Calculated properties

| Crystal | Symmetry | Functional | Result |
|---|---|---|---|
| Cu₃Na₃P₂Se₈ | P1, #1 | DFT (r2SCAN) | density ρ 4.161 g/cm^3; mean distance to the closest neighbouring atom 2.380 Å; a-axis length 6.474 Å; unit-cell edge length b 6.589 Å; c lattice constant 8.929 Å; avg. distance from Se to its 2 NNs 2.324 Å |
| TaNb7N8 | P-6m2 | DFT (r2SCAN) | density ρ 9.194 g/cm^3; mean distance to the closest neighbouring atom 2.203 Å; a-axis length 5.935 Å; c lattice constant 5.585 Å; avg. distance from Nb to its 6 NNs 2.212 Å; avg. distance from Ta to its 6 NNs 2.196 Å |
| Ga₂O₄Sr | Fd-3m, #227 | hybrid DFT (HSE06) | density ρ 5.518 g/cm^3; mean distance to the closest neighbouring atom 2.074 Å; a-axis length 8.882 Å; avg. distance from Ga to its 6 NNs 2.043 Å |
| Ti6Sn2Pt | P-62m | DFT (r2SCAN) | density ρ 7.327 g/cm^3; mean distance to the closest neighbouring atom 2.717 Å; a-axis length 7.551 Å; c lattice constant 3.303 Å; avg. distance from Sn to its 9 NNs 2.852 Å |
| Bi₄CsNi₂Rb₃ | Amm2, #38 | DFT (r2SCAN) | density ρ 6.036 g/cm^3; mean distance to the closest neighbouring atom 2.995 Å; a-axis length 6.612 Å; unit-cell edge length b 7.706 Å; c lattice constant 14.50 Å; avg. distance from Cs to its 2 NNs 3.901 Å |
| CdHg₆S₄SeTe₂ | Cm, #8 | DFT (r2SCAN) | density ρ 7.309 g/cm^3; mean distance to the closest neighbouring atom 2.601 Å; a-axis length 31.01 Å; unit-cell edge length b 4.344 Å; c lattice constant 6.116 Å; lattice angle β of the conventional cell 101.2 deg |
| Nb₃Pt₅Ta | Imm2, #44 | DFT (r2SCAN) | density ρ 16.23 g/cm^3; mean distance to the closest neighbouring atom 2.775 Å; a-axis length 3.842 Å; unit-cell edge length b 8.717 Å; c lattice constant 8.768 Å; avg. distance from Ta to its 12 NNs 2.856 Å |
| InMg₄Pt₄Zn₃ | P-43m, #215 | DFT (r2SCAN) | density ρ 8.599 g/cm^3; mean distance to the closest neighbouring atom 2.633 Å; a-axis length 6.123 Å; avg. distance from In to its 4 NNs 2.707 Å; avg. distance from Zn to its 4 NNs 2.633 Å |
| CoNi3Cu10 | C2 | DFT-PBEsol | density ρ 9.379 g/cm^3; mean distance to the closest neighbouring atom 2.478 Å; a-axis length 4.331 Å; unit-cell edge length b 17.48 Å; c lattice constant 4.331 Å; lattice angle β of the conventional cell 109.9 deg |
| AgAlSTe | I2₁2₁2₁, #24 | hybrid DFT (HSE06) | density ρ 4.732 g/cm^3; mean distance to the closest neighbouring atom 2.458 Å; a-axis length 5.937 Å; unit-cell edge length b 6.288 Å; avg. distance from Al to its 4 NNs 2.438 Å |
| BiHg₄In₂SbSr₂ | Cm, #8 | DFT (r2SCAN) | density ρ 8.819 g/cm^3; mean distance to the closest neighbouring atom 2.975 Å; a-axis length 12.67 Å; unit-cell edge length b 5.119 Å; c lattice constant 10.17 Å; lattice angle β of the conventional cell 118.5 deg |
| HfTa4C3N | Cm | DFT (r2SCAN) | density ρ 14.28 g/cm^3; mean distance to the closest neighbouring atom 2.152 Å; a-axis length 9.969 Å; unit-cell edge length b 4.453 Å; c lattice constant 7.046 Å; lattice angle β of the conventional cell 134.9 deg |
| Ge₂Nb₂Y | Fmmm, #69 | DFT (r2SCAN) | density ρ 7.151 g/cm^3; mean distance to the closest neighbouring atom 2.680 Å; avg. distance from Nb to its 8 NNs 2.766 Å |
| Pb₈S₅SeTe₂ | Fmm2, #42 | hybrid DFT (HSE06) | density ρ 7.601 g/cm^3; mean distance to the closest neighbouring atom 2.934 Å; a-axis length 8.631 Å; unit-cell edge length b 12.28 Å; c lattice constant 17.74 Å; avg. distance from Se to its 6 NNs 3.055 Å |
| C₆Hf₃N₂V₄Zr | Pm, #6 | DFT (r2SCAN) | density ρ 9.129 g/cm^3; mean distance to the closest neighbouring atom 2.168 Å; a-axis length 5.450 Å; unit-cell edge length b 3.143 Å; c lattice constant 10.05 Å; lattice angle β of the conventional cell 100.4 deg |
| Ru5CoAl6 | Cmmm | DFT (r2SCAN) | density ρ 7.745 g/cm^3; mean distance to the closest neighbouring atom 2.543 Å; a-axis length 4.183 Å; unit-cell edge length b 12.55 Å; c lattice constant 5.931 Å; avg. distance from Ru to its 8 NNs 2.568 Å |
| Al₂HfMgO₆ | R3, #146 | hybrid DFT (HSE06) | density ρ 6.064 g/cm^3; mean distance to the closest neighbouring atom 1.901 Å; a-axis length 5.021 Å; c lattice constant 13.28 Å; avg. distance from Al to its 6 NNs 1.929 Å |
| Fe₂GeSi | P2₁, #4 | DFT (r2SCAN) | density ρ 7.536 g/cm^3; mean distance to the closest neighbouring atom 2.302 Å; avg. distance from Si to its 13 NNs 2.604 Å; avg. distance from Ge to its 13 NNs 2.615 Å |
| Ta₅W₃ | Im-3m, #229 | DFT (r2SCAN) | density ρ 17.69 g/cm^3; mean distance to the closest neighbouring atom 2.810 Å; a-axis length 6.490 Å; avg. distance from W to its 8 NNs 2.810 Å; avg. distance from Ta to its 8 NNs 2.810 Å |
| Fe₂SSb₂Se | P-1, #2 | hybrid DFT (HSE06) | density ρ 7.658 g/cm^3; mean distance to the closest neighbouring atom 2.342 Å; a-axis length 6.008 Å; unit-cell edge length b 6.047 Å; c lattice constant 6.052 Å; avg. distance from Se to its 3 NNs 2.312 Å |
| AgCd₂MgY₄ | I4mm, #107 | DFT (r2SCAN) | density ρ 5.734 g/cm^3; mean distance to the closest neighbouring atom 3.185 Å; a-axis length 5.239 Å; c lattice constant 30.07 Å; avg. distance from Mg to its 8 NNs 3.256 Å; avg. distance from Cd to its 8 NNs 3.244 Å |
| CoIrTi | Imma, #74 | DFT (r2SCAN) | density ρ 12.00 g/cm^3; mean distance to the closest neighbouring atom 2.525 Å; a-axis length 4.705 Å; unit-cell edge length b 5.139 Å; c lattice constant 6.845 Å; avg. distance from Co to its 6 NNs 2.412 Å |
| LaMg₂Pt | Cmcm, #63 | DFT (r2SCAN) | density ρ 6.770 g/cm^3; mean distance to the closest neighbouring atom 2.840 Å; a-axis length 4.318 Å; unit-cell edge length b 10.46 Å; c lattice constant 8.308 Å; avg. distance from Pt to its 9 NNs 2.891 Å |
| AgAuSnS2Te | Cc | DFT-PBEsol | density ρ 6.591 g/cm^3; mean distance to the closest neighbouring atom 2.446 Å; a-axis length 12.40 Å; unit-cell edge length b 7.191 Å; c lattice constant 6.951 Å; lattice angle β of the conventional cell 90.64 deg |
| Hg₂Mg₃SSe₅Zn | Cm, #8 | hybrid DFT (HSE06) | density ρ 5.111 g/cm^3; mean distance to the closest neighbouring atom 2.517 Å; a-axis length 13.93 Å; unit-cell edge length b 4.205 Å; c lattice constant 11.85 Å; lattice angle β of the conventional cell 115.3 deg |
| AgAlO₂ | I-42d, #122 | DFT-PBEsol | density ρ 5.528 g/cm^3; mean distance to the closest neighbouring atom 1.915 Å; a-axis length 4.925 Å; c lattice constant 8.264 Å; avg. distance from O to its 4 NNs 2.064 Å |
| BaBi₂O₅Sr | Pnma, #62 | DFT (r2SCAN) | density ρ 6.474 g/cm^3; mean distance to the closest neighbouring atom 2.186 Å; a-axis length 14.85 Å; unit-cell edge length b 6.299 Å; c lattice constant 7.927 Å; avg. distance from Sr to its 6 NNs 2.558 Å |
| Br₄I₄LaSc₃ | Cm, #8 | r2SCAN+D3(BJ) | density ρ 4.763 g/cm^3; mean distance to the closest neighbouring atom 2.831 Å; a-axis length 13.78 Å; unit-cell edge length b 8.001 Å; c lattice constant 9.708 Å; lattice angle β of the conventional cell 134.2 deg |
| Si₄TiZr₇ | Amm2, #38 | DFT (r2SCAN) | density ρ 5.838 g/cm^3; mean distance to the closest neighbouring atom 2.726 Å; a-axis length 5.251 Å; unit-cell edge length b 9.261 Å; c lattice constant 9.345 Å; avg. distance from Zr to its 15 NNs 3.192 Å |
| S₂TeZn₃ | Cmc2₁, #36 | hybrid DFT (HSE06) | density ρ 4.743 g/cm^3; mean distance to the closest neighbouring atom 2.408 Å; a-axis length 12.00 Å; unit-cell edge length b 6.910 Å; c lattice constant 6.549 Å; avg. distance from Te to its 4 NNs 2.639 Å |
| Br₅ClLiRbSn | P1, #1 | hybrid DFT (HSE06) | density ρ 3.379 g/cm^3; mean distance to the closest neighbouring atom 2.649 Å; a-axis length 6.864 Å; unit-cell edge length b 6.903 Å; c lattice constant 7.660 Å; avg. distance from Cl to its 2 NNs 2.508 Å |
| CdCsPbRb | Ama2, #40 | hybrid DFT (HSE06) | density ρ 4.783 g/cm^3; mean distance to the closest neighbouring atom 3.437 Å; a-axis length 7.022 Å; unit-cell edge length b 8.929 Å; c lattice constant 11.92 Å; avg. distance from Cs to its 15 NNs 4.330 Å |